Calculated properties

When orthorhombic Hf3Zr3Ta2N2 (space group Fmmm) (on the lattice of Zr3Ti3Ta2N2) is calculated with DFT-r2SCAN, the calculated band gap is 0.00 eV.
We ran HSE06+D3 on monoclinic CH5NSe2 (space group Pc) (at 4 GPa) and found that its calculated band gap is 1.49 eV.
When Rb4ZrTiSb4 (space group I222) is calculated with PET-OMat-S (machine-learned potential), the modulus of rigidity (Hill average) is 5.84 GPa, the Young's modulus (Voigt–Reuss–Hill average) is 15.57 GPa, the isotropic Poisson ratio (VRH) is 0.333, the aggregate compressional wave velocity V_P is 2.503 km s⁻¹, the v_t (polycrystal) is 1.253 km s⁻¹ and the elastic-constant Debye temperature T_D is 119.3 K.
When tetragonal Co2CrS4 (space group I-42m) is calculated with TM, the calculated band gap is 0.00 eV.
We ran DFT-PBEsol on monoclinic WMo3 (space group P2/m) (+1.5% uniaxial strain along [001], other dimensions held) and found that its mean density of states in a window of roughly ±0.2 eV centred on E_F is 0.597 states/eV per atom, its mean Fermi velocity ⟨v_F⟩ is 6.967 10⁵ m/s, its ΔE vs. the undeformed cell is 4.785 meV atom⁻¹ and its uniaxial stress (tension positive) is 6.837 GPa.
When hexagonal La3CuSiS7 (space group P6_3) is calculated with PET-OMat-S (machine-learned potential), the formation enthalpy is -1.66 eV per atom.
When rhombohedral Pb7SSe5Te (space group R3m) (+3% uniaxial strain along [0001], other dimensions held) is calculated with DFT-HSE06, the calculated minimum direct energy gap is 0.938 eV.
When rhombohedral GeBi2Te4 (space group R-3m) (-3.6% uniaxial strain along [11-20], other dimensions held) is calculated with DFT-HSE06, the calculated minimum direct energy gap is 0.835 eV. Experimentally, unstrained GeBi2Te4 (R-3m) has a band gap of 0.18 eV.
We ran DFT-PBEsol on tetragonal KGaSiS4 (space group I-4) and found that its c13 is 15.50 GPa, its c33 is 31.31 GPa, its c44 is 11.15 GPa, its isotropic Poisson ratio (VRH) is 0.263, its aggregate compressional wave velocity V_P is 4.113 km s⁻¹ and its v_t (polycrystal) is 2.334 km s⁻¹.
We ran DFT-r2SCAN on tetragonal HfTiGe (space group P4/nmm) and found that its mean atomic volume is 17.6 Å³/atom.
When monoclinic NbRu3O8 (space group C2/m) (+2% biaxial strain in the (001) plane) is calculated with MN15-L, the mean density of states in a window of roughly ±0.4 eV centred on E_F is 0.583 states/eV per atom.
We ran MACE-MPA-0 (machine-learned potential) on Th3P4-type La3Te4 (-1% uniaxial strain along [110]) and found that its ΔE vs. the undeformed cell is 0.490 meV atom⁻¹ and its uniaxial stress (tension positive) is -0.494 GPa.
We ran DFT-r2SCAN on orthorhombic YGe3 (space group Cmcm) (+1% biaxial strain in the (100) plane) and found that its maximum distance from Y to its first-shell neighbors is 3.270 Å and its relative change in the (100) interplanar spacing is -0.710 %.
We ran WC on hexagonal CaZnGe (space group P6_3/mmc) and found that its calculated band gap is 0.00 eV.
When rhombohedral Ti5In2N3 (space group R-3m) is calculated with PET-OMat-S (machine-learned potential) (remark: without LO-TO splitting), the ω_max(Γ) is 587 cm⁻¹.
We ran rVV10 on hexagonal Cu2Bi (space group P6_3/mmc) and found that its calculated band gap is 0.00 eV.
We ran DFT-PBEsol on tetragonal Cr8Pt (space group I4/mmm) and found that its c33 is 415.2 GPa, its c44 is 94.61 GPa, its isotropic Poisson ratio (VRH) is 0.346, its aggregate compressional wave velocity V_P is 6.431 km s⁻¹, its v_t (polycrystal) is 3.121 km s⁻¹ and its elastic-constant Debye temperature T_D is 459.8 K.
When tetragonal Li5PTe (space group P4/mmm) is calculated with DFT (LDA), the c13 is 25.47 GPa, the c33 is 66.46 GPa, the c44 is 47.35 GPa, the isotropic Poisson ratio (VRH) is 0.179, the aggregate compressional wave velocity V_P is 5.328 km s⁻¹ and the v_t (polycrystal) is 3.332 km s⁻¹.
We ran PET-MAD-S 1.6 (machine-learned potential) on Zr2PbP (space group P63/mmc) (-1% biaxial strain in the (10-10) plane) and found that its ΔE vs. the undeformed cell is 2.118 meV atom⁻¹ and its average of the two in-plane principal stresses (tension taken as positive) is -1.454 GPa.
We ran BEEF-vdW on tetragonal CrPt4AuP (space group P4/mmm) (on the lattice of CrPt4CoP) and found that its mean density of states in a window of roughly ±0.2 eV centred on E_F is 0.669 states/eV per atom, its degree of spin polarisation around E_F is 65.66 % and its max. atomic spin moment m_s is 3.388 Bohr magnetons.
We ran DFT-r2SCAN on tetragonal Pd2CuGa (space group P4/mmm) (-0.8% biaxial strain in the (001) plane) and found that its lattice parameter a is 3.951 Å, its unit-cell edge length c is 3.504 Å, its ρ_calc is 10.50 g/cc, its ⟨d_NN⟩ is 2.641 Å, its min. Pd–1NN distance is 2.641 Å and its maximum distance from Pd to its first-shell neighbors is 2.794 Å.
We ran N12 on triclinic C9H4Cl3IO (space group P-1) and found that its hole eff. mass (directional harmonic avg.) is 2.706 m₀.
When rhombohedral SrCa3MgIn3 (space group R-3m) (R-3m order with 25% unlike pairs) is calculated with DFT-PBEsol, the mean density of states in a window of roughly ±0.4 eV centred on E_F is 0.540 states/eV per atom and the energy difference ΔE with respect to the R3m arrangement having 50% dissimilar-atom pairs is 0.813 meV atom⁻¹.
We ran HSE06+BSE on cubic barium hexafluorozirconate (space group Fm-3m) (-2.25% biaxial strain in the (110) plane, other dimensions held) and found that its lowest direct exciton binding energy is 3.780 eV, its lowest bright exciton energy is 6.469 eV, its strong-absorption onset (α = 10 μm⁻¹) is 6.842 eV, its reflectivity at 589 nm is 3.492 % and its n at 589 nm is 1.460.